Simulation summary

- gas-phase reaction AgCl(NMe3) → AgCl + NMe3: ωB97M(2)//PBE0-D3(BJ) (remark: not checked against measurements) reaction enthalpy for bond cleavage at 298 K 139.2 kJ/mol
- gas-phase reaction CrO2Me2 → CrO2Me + Me: CCSD(T)//PBE0-D3(BJ) (remark: a large T1 diagnostic; the program warned about an electronic state) reaction enthalpy for bond cleavage at 298 K 244.5 kJ/mol